Within r2SCAN with HSE06 band edges, a Ta_Al center in Al7BN8 in Cm (an ordered alloy, on the 4b site with 4 N neighbours at a mean 1.90 Å) (remark: a charge may not be stable; the carriers may be the host's own; a further charge may be stable) is found to have a lowest stable charge of -3 e.
Within HSE06, a C_i center in cubic gallium phosphide (remark: a lower state may be missing; a charge may not be stable; this method missed its lab check) is found to have a lowest stable charge of -2 e.
Within DD-RSH-CAM, a Fe_Si center in alpha-quartz silica (remark: this method missed its lab check) is found to have a lowest stable charge of -2 e.
Within DD-RSH-CAM, a Sn_W center in 2H-tungsten disulfide in P63/mmc is found to have a lowest stable charge of -2 e.
Within HSE06, a Ni_Sr center in cubic perovskite strontium titanate (remark: this method missed its lab check) is found to have a lowest stable charge of -1 e.
Within r2SCAN with HSE06 band edges, a Sr_Si center in ordered Ge0.25Si0.75 in P-4m2 (an ordered alloy, on the 2g site with 2 Si + 2 Ge neighbours at a mean 2.38 Å) (remark: a charge may not be stable; a further charge may be stable; this method missed its lab check) is found to have a lowest stable charge of -2 e.
Within DD-RSH-CAM, a Cu_Ga center in α-gallium oxide in R-3c (remark: this method missed its lab check) is found to have a lowest stable charge of -1 e.
Within HSE06, Al on Si's site in Si2CN4 in Aea2 (remark: a lower state may be missing; a further charge may be stable; not checked against measurements) is found to have a lowest stable charge of -1 e.
A Zn_i center in ordered Sc0.125Al0.875N in Cm (an ordered alloy) was studied in r2SCAN with HSE06 band edges (remark: a charge may not be stable; a lower state may be missing), where its lowest stable charge equals -2 e.
P on In's site in zinc-blende InSb in F-43m was studied in r2SCAN+rVV10 with HSE06 band edges (remark: a further charge may be stable; this method missed its lab check), where its lowest stable charge equals 0.00 e.
Within HSE06, a N_i center in alpha-alumina (remark: a lower state may be missing; the guest may have taken a host atom's site; a further charge may be stable; this method missed its lab check) is found to have a lowest stable charge of -3 e.
Within DD-RSH-CAM, an As_Se center in ordered ZnSe0.25S0.75 in P-43m (an ordered alloy) (remark: this method missed its lab check) is found to have a lowest stable charge of -1 e.
Within r2SCAN with HSE06 band edges, a P_i center in B-tantalum pentoxide (remark: a lower state may be missing; a charge may not be stable; a further charge may be stable) is found to have a lowest stable charge of -3 e.
A Cu_Sc center in cubic scandium oxide in Ia-3 (on the 8a site with 6 O neighbours at a mean 2.12 Å) was studied in HSE06 (remark: this method missed its lab check), where its lowest stable charge equals -2 e.
A C_i center in ordered In0.75Al0.25As in P-43m (an ordered alloy) was studied in r2SCAN+rVV10 with HSE06 band edges (remark: a lower state may be missing), where its lowest stable charge equals 0.00 e.
A Zr_W center in 2H-tungsten diselenide was studied in r2SCAN+rVV10 with HSE06 band edges, where its lowest stable charge equals -2 e.
A Ti_i center in m-zirconia was studied in HSE06 (remark: a lower state may be missing; a charge may not be stable; this method missed its lab check), where its lowest stable charge equals -2 e.
Within DD-RSH-CAM, substitutional manganese on the carbon site in beta-silicon carbide (remark: a further charge may be stable; this method missed its lab check) is found to have a lowest stable charge of 0.00 e.
Within r2SCAN+rVV10 with HSE06 band edges, Sr on Mo's site in 2H-MoS2 in P63/mmc (remark: a further charge may be stable; a lower state may be missing) is found to have a lowest stable charge of -2 e.
Ta on In's site in InAl7N8 in Cm (an ordered alloy) was studied in DD-RSH-CAM (remark: a charge may not be stable), where its lowest stable charge equals -1 e.
Within HSE06, a Ta_i center in zinc-blende indium phosphide in F-43m (remark: a lower state may be missing; this method missed its lab check) is found to have a lowest stable charge of 0.00 e.
A Co_i center in cubic boron phosphide was studied in HSE06 (remark: a lower state may be missing; a charge may not be stable; this method missed its lab check), where its lowest stable charge equals -1 e.
Within DD-RSH-CAM, a Ru_i center in rhombohedral antimony telluride in R-3m (remark: a lower state may be missing; a charge may not be stable; a further charge may be stable; this method missed its lab check) is found to have a lowest stable charge of -2 e.
Within r2SCAN with HSE06 band edges, a W_i center in wurtzite indium nitride in P63mc (remark: a lower state may be missing; a further charge may be stable; this method missed its lab check) is found to have a lowest stable charge of 0.00 e.